The reaction O-H* + Mo(NtBu)2(NMe2)2 → O-Mo(NtBu)2(NMe2)* + HNMe2 (Mo(NtBu)2(NMe2)2 = bis(tert-butylimido)bis(dimethylamido)molybdenum) at a full inhibitor layer of (dimethylamino)trimethylsilane (bound by SiMe3(NMe2) + H* → SiC3H9* + C2H7N; 2.8 per nm²), less one molecule per cell, on amorphous SiO2 with 4.1 OH per 100 Å² of surface (1.45 nm² cell, gas at 10 Pa) was studied in transition-state theory on rev-vdW-DF2//r²SCAN+rVV10 (remark: not checked against measurements; one patch of a glass that a learned potential made; the slab has a lower form; with estimated vibrations), where its Arrhenius activation energy referenced to the adsorbed state at 250 °C equals 0.24 eV, its log10 of the forward rate constant from the adsorbed state (s⁻¹) at 250 °C equals 9.0, its base-10 logarithm of the reverse rate coefficient in s⁻¹ at 250 °C equals 9.2 and its log10 of the probability of reaction per gas-surface collision at 250 °C equals -5.6.